{"compound": "Ge2Ni2Sr(001) surface", "space_group": "I4/mmm", "system": "top layer a half layer of Sr, then Ge", "method": "DFT (r2SCAN)", "change in distance of the outermost Sr atoms from the slab midplane on relaxation [angstrom]": -0.25}
{"compound": "B2Co2La3N3(001) surface", "space_group": "I4/mmm", "system": "top layer N, then La and, on the other side, top layer LaN, then N", "method": "DFT (r2SCAN)", "surface energy averaged over both terminations [J/m2]": 0.82, "average tensile surface stress (τ11 + τ22)/2 [N/m]": 2.6}
{"compound": "K3NdO8V2(001) surface", "space_group": "P2_1/m", "system": "top layer O (out of KVO2), then KVO (out of KVO2) and 2 O, from the bulk band edges", "method": "DFT (r2SCAN)", "remark": "4f levels left out", "electron affinity χ [eV]": 3.2}
{"compound": "ordered ZnSe0.25S0.75", "space_group": "R3m", "system": "H interstitial defect", "method": "DD-RSH-CAM", "(1-/1+) CTL above the VBM [eV]": 2.20, "(1-/1+) CTL below the CBM [eV]": 1.14}
{"compound": "C4HfNb5(001) surface", "space_group": "C2/m", "system": "top layer a half layer of Nb, then Nb and C", "method": "DFT (r2SCAN)", "average surface stress (fxx + fyy)/2 (positive in tension) [N/m]": 0.7}
{"compound": "type-I clathrate Ba4Si23", "system": "phosphorus dissolved at low concentration", "method": "DFT (r2SCAN)", "remark": "it replaces Si; with a chemical potential of 0.0 eV for the replaced atom", "solution energy relative to the elemental solute [eV]": -0.29}
{"compound": "Ca5O6Zn", "space_group": "C2/m", "system": "native O interstitial, in the growth limit that most favours this defect", "method": "r2SCAN with HSE06 band edges", "formation energy ΔEf with the Fermi level at the center of the bandgap [eV]": 1.87}
{"compound": "3C-CSi", "system": "interstitial Na diffusion, q = +1", "method": "RPA+ on HSE06's orbitals", "remark": "this method missed its lab check", "activation energy for 3D migration [eV]": 2.01}
{"compound": "petedunnite (CaZnSi2O6)", "space_group": "C2/c", "system": "(110) surface, ending in O over Zn", "method": "DFT (r2SCAN)", "surface formation energy [J/m2]": 0.9}
{"compound": "orthorhombic AlF6Li3", "system": "Al-site Mg, in the growth limit that most favours this defect", "method": "r2SCAN with HSE06 band edges", "remark": "further charges may be stable", "formation energy ΔEf with the Fermi level at the center of the bandgap [eV]": -1.38}
{"compound": "O4SnV(010) surface", "space_group": "Cmmm", "system": "top layer O, then SnVO2", "method": "r2SCAN+U", "computed E_gap at the surface [eV]": 0.66}
{"compound": "LaInOSe2", "space_group": "Aem2", "system": "neutral Se vacancy, site 4c at 0.21 0.25 0.5, Se-rich", "method": "DFT (r2SCAN)", "formation energy [eV]": 1.5}
{"compound": "ScPdGa", "space_group": "Pnma", "system": "(101) surface, ending in Pd over Sc2Ga", "method": "DFT (r2SCAN)", "change in distance of the outermost Pd atoms from the slab midplane on relaxation [angstrom]": -0.60}
{"compound": "AgAuBa4O6", "space_group": "Cmcm", "system": "small hole polaron", "method": "DFT (r2SCAN)", "trapping energy [eV]": 0.08}
{"compound": "ordered GaSb0.5P0.5(101) surface", "space_group": "I-42d", "system": "top layer a half layer of Ga, then Sb", "method": "DFT (r2SCAN)", "change in distance of the outermost Ga atoms from the slab midplane on relaxation [angstrom]": -0.72}
{"compound": "As2SeS2", "space_group": "P21/c", "system": "(110) surface, ending in As over Se, from the bulk band edges", "method": "hybrid DFT (HSE06)", "electron affinity χ [eV]": 4.0}
{"compound": "NASICON O12P3Ti2(01-12) surface", "system": "top layer O, then PO2", "method": "DFT (r2SCAN)", "average surface stress (fxx + fyy)/2 (positive in tension) [N/m]": 0.9}
{"compound": "Ba3GeO(001) surface", "space_group": "I4/mcm", "system": "top layer a half layer of Ba2O, then BaGe, from the bulk band edges", "method": "hybrid DFT (HSE06)", "electron affinity χ [eV]": 1.7}
{"compound": "Sc3Pd12Sn", "space_group": "P4/mmm", "system": "neutral Pd vacancy, site 1d at 0.5 0.5 0.5, Pd-rich", "method": "DFT (r2SCAN)", "formation energy [eV]": 1.1}
{"compound": "baghdadite (Ca3O9Si2Zr)", "system": "Ca-site Ho, at (0.12, 0.17, 0.09) on a 4e lattice site", "method": "r2SCAN with HSE06 band edges", "remark": "further charges may be stable", "emission linewidth at 300 K for hole capture by the 0 charge state [eV]": 0.73}
{"compound": "La4Al2O9", "space_group": "P21/c", "system": "Mg on La's site, site 4e at 0.47 0.58 0.19", "method": "r2SCAN with HSE06 band edges", "emission FWHM at 300 K for electron capture in charge state 0 [eV]": 0.75}
{"compound": "AlN", "system": "Be–S defect pair (Be_Al–S_N)", "method": "PBE0", "(0/1+) CTL above the VBM [eV]": 0.68}
{"compound": "low-temperature GeS2", "space_group": "Fdd2", "system": "Ge-site Ga, site at 0 0 0, multiplicity 8, Wyckoff letter a", "method": "r2SCAN+rVV10 with HSE06 band edges", "remark": "further charges may be stable", "E_ZPL (electron capture, initial charge 0) [eV]": 2.44, "relaxation energy for electron capture in charge state 0 [eV]": 0.86, "mean phonon energy of the q → q − 1 electron-capture transition with q = 0 [meV]": 27, "Huang–Rhys factor S (lower bound, electron capture, q = 0)": 31.4, "classical nonradiative multiphonon (NMP) barrier for electron capture in charge state 0 [eV]": 0.73, "emission peak energy for radiative electron capture in charge state 0 [eV]": 1.58}
{"compound": "AgBa6Pd(10-10) surface", "space_group": "P-31c", "system": "top layer Ba4Ag, then Ba4Pd2", "method": "DFT (r2SCAN)", "work function φ [eV]": 2.4}
{"compound": "AuInZr", "space_group": "F-43m", "system": "In-site vacancy", "method": "r2SCAN with HSE06 band edges", "no. of unpaired electrons for defect charge +2": 1, "no. of unpaired electrons for defect charge 0": 3, "no. of unpaired electrons for defect charge -1": 2}
{"compound": "Ba3N2Sb2Sr3", "space_group": "P6_3/mmc", "system": "Sb-site O, site at 0 0 0, multiplicity 2, Wyckoff letter a", "method": "r2SCAN+rVV10 with HSE06 band edges", "emission linewidth at 300 K for hole capture by the 0 charge state [eV]": 0.34}
{"compound": "CuInSe3Zr", "space_group": "Cmcm", "system": "Zr-site Al", "method": "r2SCAN with HSE06 band edges", "(1-/0) CTL above the VBM [eV]": 0.00, "(1-/0) CTL below the CBM [eV]": 0.79}
{"compound": "AsCdInS", "space_group": "R3m", "system": "In-site Ni", "method": "hybrid DFT (HSE06)", "(1-/0) CTL above the VBM [eV]": 0.26, "(1-/0) CTL below the CBM [eV]": 0.65}
{"compound": "Sn3Ti2(010) surface", "space_group": "Cmce", "system": "top layer Sn, then Ti, Sn, Ti, Sn and Sn", "method": "DFT (r2SCAN)", "average surface stress (fxx + fyy)/2 (positive in tension) [N/m]": 1.8}
{"compound": "BaMgSi", "space_group": "P4/nmm", "system": "neutral Si-site vacancy, silicon-rich environment", "method": "DFT (r2SCAN)", "ΔEf without atomic relaxation [eV]": 2.38}
{"compound": "1:2 ordered perovskite Ba3MgNb2O9", "system": "small hole polaron", "method": "DFT (r2SCAN)", "trapping energy [eV]": 0.48, "Et − Ev [eV]": 1.66, "energy cost of the lattice distortion [eV]": 1.18, "activation energy for hopping [eV]": 0.16}
{"compound": "FeRuSiTi", "space_group": "F-43m", "system": "Si-site Ga", "method": "r2SCAN with HSE06 band edges", "(1-/0) CTL above the VBM [eV]": 0.00, "(1-/0) CTL below the CBM [eV]": 1.37}